[r²SCAN] Sc5As4P [I4/m]: unscreened free-electron (Drude) plasma energy = 2.63 eV, lowest plasmon energy = 0.63 eV, width of the transparent window on the high-energy side of the plasmon = 0.00 eV, solar absorptance of an opaque sample = 58 %, light transmittance τv of a 10 nm layer = 31 %, hyperbolic window width = 0.00 eV
[r²SCAN] Sn₄RhNi [I4/mcm, tetragonal]: electric field gradient (EFG) Vzz at tin nuclei = -6.62 ×10²¹ V/m², asymmetry parameter of the electric field gradient at Sn = 0.59